First-principles data

Crystal; Symmetry; Theory; Remark; Bulk over shear modulus; Longitudinal sound speed [km/s]; Transverse sound speed [km/s]; Mean sound speed [km/s]; Debye temperature [K]; Minimum lattice thermal conductivity [W/(m K)]
YRhBN; P4/nmm, tetragonal; r²SCAN; metallic, and in good metals electrons carry most of the heat; 2.22; 6.74; 3.57; 3.99; 510; 1.4
Ba4GaTaO8; Cmmm, orthorhombic; r²SCAN; -; 2.13; 4.97; 2.67; 2.98; 354; 0.92